Simulation summary

* bare Mo(110) surface, band of the up-and-down vibration of H bonded to three Mo (mixed with the in-plane vibration of H bonded to three Mo; one mode per cell) at the reacting site before the step Cl* + H* → HCl (earlier: HCl dissociates at a bond to H), 1.1 nm² cell: r²SCAN+rVV10 (remark: not checked against measurements) I_IR per cell (E ⊥ surface) 0.2 km/mol
* amorphous SiO₂ surface bearing 4.1 OH groups per nm², reaction O-H* + Si3H8 → O-SiH(SiH3)2* + H2, 1.45 nm² cell: ωB97M-V//r²SCAN+rVV10 (remark: r2SCAN+rVV10 missed its lab check on barriers; one patch of a glass that a learned potential made; the slab has a lower form) activation energy E_a referenced to the adsorbed state 1.95 eV, E_TS − E(separated reactants) 1.21 eV
* low-density amorphous InGaZnO₄ (5.53 g/cm³), O atom (neighbours Ga at 1.86 Å (which has 4 O), Ga at 1.94 Å (4 O), In at 2.06 Å (5 O); 2.79 Å from the defect) at interstitial H (charge -1; as H on metal; nearest metals Ga at 1.6 Å, Zn at 1.7 Å, Ga at 3.1 Å, Ga at 3.1 Å and Ga at 3.1 Å): r²SCAN (remark: not checked against measurements; a learned potential made the glass; usually not the lowest form at this charge; without the cell's charged background, about 0.2 eV higher per unit of positive charge; with the core hole its sign may differ) O 1s binding energy shift without final-state effects, relative to the O average in the defect-free film -0.14 eV, defect-induced initial-state shift in the O 1s binding energy of the same atom -0.48 eV
* a free-standing (110) film of 8 cation layers cut from polar orthorhombic (Pca21) HfO2, polar axis c, with 3 H2O taken up on each face per 36 Å² cell: r²SCAN+rVV10 (remark: not checked against measurements; sensitive to the arrangement of H; the k-mesh can miss a band edge) ionisation potential averaged over the two faces 5.83 eV, mean of the top- and bottom-surface EAs 0.76 eV, computed band gap E_g (counting any surface states) 5.07 eV
* splitting of a free GaH₃(C₂H₄) molecule into neutral GaH₂(C₂H₄) and H fragments: ωB97M-V//ωB97X-D3(BJ) (remark: not checked against measurements) bond dissociation energy at 0 K 2.99 eV
* metathesis reaction TaF₅ + Si₂H₆ → TaHF₄ + SiH₃SiH₂F in the gas phase: transition-state theory with Eckart tunneling on ωB97M-V//ωB97X-D3(BJ) (remark: not checked against measurements) log10(k_∞/cm³ molecule⁻¹ s⁻¹) at 100 °C -23.6, log10(k_∞/cm³ molecule⁻¹ s⁻¹) at 200 °C -21.6, log10(k_∞/cm³ molecule⁻¹ s⁻¹) at 300 °C -20.2, log10(k_∞/cm³ molecule⁻¹ s⁻¹) at 400 °C -19.3
* self-trapped-hole peroxide center with net charge +2 in amorphous Ga-Zn mixed oxide ([Ga]:[Zn] = 1:5), on atoms within a few Å of an O site at the top of the valence band, originally bonded to Zn at 1.91 Å, Zn at 1.92 Å, Zn at 2.06 Å, Zn at 2.08 Å: HISS (remark: a learned potential made the glass; not checked against measurements, and a related check on crystals missed; one site in one model) transition level (2+/0) below E_c 2.59 eV, transition level (2+/0) above E_v 0.81 eV
* amorphous In-Ga-Zn-O (In:Ga:Zn = 1:3:6), O atom (of those within 4 Å) whose 1s level changes most at an O vacancy holding one H (charge -1; with two electrons trapped on metals): LAK ΔSCF on r²SCAN geometries (remark: not checked against measurements; a learned potential made the glass; some sites may ionize in a larger cell; some sites aren't minima in HSE06; some sites include a lasting rearrangement of the glass; most sites are probably less stable than at charge +1) 1σ spread of the O 1s core-level binding-energy shift over 12 sites 0.45 eV
* WF6 adsorbed on bare β-Si3N4(0001), coverage 0.67 per nm², reacted: split into WF4 (on N and Si) and 2 × F (on Si), 2 W-F bonds opened: RPBE-D3//r²SCAN+rVV10 (remark: not checked against measurements; the surface is metastable, as it has a lower form) reactive adsorption energy E_ads vs. gas-phase adsorbate (more negative = stronger binding) -5.63 eV
* (OH + H)/Si(100)-(2×1) at one pair per dimer with all OH along the same edge of the row, reaction O-H* + AlMe3 → O-AlMe2* + CH4 (first ligand exchange), 1.18 nm² cell: transition-state theory on rev-vdW-DF2//r²SCAN+rVV10 (remark: r2SCAN+rVV10 missed its lab check on barriers) log10(k_f/s⁻¹) at 100 °C starting from the adsorbed pre-reaction complex 7.0, log10(k_f/s⁻¹) at 200 °C starting from the adsorbed pre-reaction complex 8.6, log10(k_f/s⁻¹) at 300 °C starting from the adsorbed pre-reaction complex 9.6, log10(k_f/s⁻¹) at 400 °C starting from the adsorbed pre-reaction complex 10.3
* gaseous TiCl4(AsH3), name: (arsine)tetrachlorotitanium: ωB97M-V without VV10//ωB97X-D3(BJ) (remark: not checked against measurements) orientationally averaged static electronic polarizability 19.6 Å³
* C in place of one Si atom 0.6 Å below the Si-terminated C54-TiSi2(111) surface, axes a < b < c: r²SCAN+rVV10 on rescaled rev-vdW-DF2 geometries (remark: the same calculation in rev-vdW-DF2 missed its lab check on pure metals; the clean surface is partly reconstructed; a host atom moved far off its site) formation energy of substitutional C at the Si site with respect to CH₄(g) − 2 H₂(g) and Si(s) 2.50 eV, solute segregation energy (zero at the corresponding site 4.4 Å deep, negative where this site is more stable) -1.52 eV
* bare Ru(0001) surface, reaction Ru(cymene)(chd) → C16H21Ru* + H* (by C-H scission; Ru(cymene)(chd) = (1,3-cyclohexadiene)(p-cymene)ruthenium) at a full inhibitor layer of acetic acid (bound by AcOH → C2H3O2* + ½ H2; 7.6 per nm²), 1.57 nm² cell: optB88-vdW//r²SCAN+rVV10 (remark: not checked against measurements; from a constrained structure, not a true saddle; the inhibitors move aside, over an unknown barrier) E_TS − E(separated reactants) 4.21 eV, activation energy E_a referenced to the adsorbed state 4.96 eV, E_TS(inhibited) − E_TS(uninhibited), each at its best site 5.96 eV
* gas-phase ion-pair formation e⁻ + c-C5F10 → C5F9⁺ (SMILES F[C]1C(F)(F)C(F)(F)C(F)(F)C1(F)F) + F⁻ + e⁻, parent molecule: decafluorocyclopentane: PBE0-D3(BJ)//ωB97X-D3(BJ) (remark: not checked against measurements) 0 K thermochemical limit for the reaction 11.49 eV
* amorphous Al₂O₃ surface bearing 7.2 OH groups per nm², reaction [C5H7O2]* + Mo(cht)(CO)3 → [C5H7O2]Mo(cht)(CO)2* + CO (Mo(cht)(CO)3 = tricarbonyl(cycloheptatriene)molybdenum) at a full inhibitor layer of acetylacetone (enol) (bound by Hacac + OH* → C5H7O2* + H2O; 3.6 per nm²), 1.11 nm² cell: r²SCAN+rVV10 (remark: not checked against measurements; one patch of a glass that a learned potential made; the slab has a lower form) E(adsorbed products) − E(separated reactants) 0.92 eV
* oxygen vacancy near the a-Al₂O₃/a-InGa₃Zn₂O₈ interface, 1.9 Å into the amorphous Al2O3 from interface 2, total charge +1, reaction: H in the O vacancy → the vacancy + H on a nearby anion: HISS + transition-state theory with a kT/h prefactor (remark: one path at one site in one model; more than one step, with one saddle converged; not checked against measurements) log₁₀ of the forward reaction rate (s⁻¹) including zero-point energy at 125 °C -22.6, log₁₀ of the forward reaction rate (s⁻¹) including zero-point energy at 400 °C -7.9, log10 of the reverse-reaction rate per second with zero-point vibrational energy correction, 125 °C 3.9, log10 of the reverse-reaction rate per second with zero-point vibrational energy correction, 400 °C 7.8